Calculated properties

According to r²SCANh, trigonal Al2MgGeO6 (P-3m1) ((0001) in-plane biaxial strain of -1.6%) has a computed electronic band gap of 1.9 eV.
At the optB88-vdW level, Hf4Se7Te (P3m1) (on the lattice of Pt4Se7Te) shows a computed electronic band gap of 0.0 eV.
At the r2SCAN level, orthorhombic NbMoS4 (Pmma) shows a mean density of states in a window of roughly ±0.4 eV centred on E_F of 0.485 states/eV per atom.
At the r²SCAN+D3(BJ)-ATM level, trigonal TiZr2S2Se4 (P3m1) shows a cell volume per atom of 24 Å³/atom.
At the LDA level, Pt5Pd (P4/mmm) shows a mean density of states in a window of roughly ±0.2 eV centred on E_F of 1.779 states/eV per atom.
According to PBEsol, trigonal CaBa2Te3 (P-3m1) has a hole eff. mass (directional harmonic avg.) of 0.363 m₀, a Voigt–Reuss–Hill shear modulus of 19.26 GPa, a VRH Young's modulus of 48.74 GPa, a C11 of 57.69 GPa and a C12 of 18.96 GPa.
According to HSE06, tetragonal Ni2La3S6 (I4/mmm) ((001) in-plane biaxial strain of -1.2%) has a cell volume per atom of 22 Å³/atom.
At the PBEsol level, Y2Cu4Bi5 (I4/mmm) (on the lattice of Y2Cu4Sb5) shows a mean density of states in a window of roughly ±0.4 eV centred on E_F of 0.293 states/eV per atom.